1. antipolar Pbca Hf0.5Zr0.5O2 (100) slab in vacuum (6 cation layers), cations ordered in alternating Hf and Zr planes, 3 H2O added to each face of the 27 Å² surface cell, Miller indices for a 10.0 × 5.2 × 5.1 Å cell: HSE06 on r²SCAN+rVV10 geometries (remark: the same calculation in r2SCAN+rVV10 missed its lab check; the bare film is only metastable) ΔE per adsorbed H2O with respect to the clean film (negative when adsorption is favored) -1.191 eV
2. slab model of the tetragonal ZrO2 (001) surface (P42/nmc, free-standing, 6 cation layers), NH3 adsorbed on both surfaces at 2 per 26 Å² each, indexed to lattice parameters 3.6, 3.6 and 5.2 Å: PBEsol on r²SCAN+rVV10 geometries (remark: not checked against measurements; the bare film is only metastable; it may have no barrier to the lower form; only metastable) ΔE per adsorbed NH3 with respect to the clean film (negative when adsorption is favored) -0.808 eV